Computed values

Am$_{2}$Mn$_{2}$O$_{7}$ [Fd-3m]
functional: r²SCAN+U
magnetisation μ$_{0M}$: 1.62 T
spin polarization P at the Fermi energy: 100 %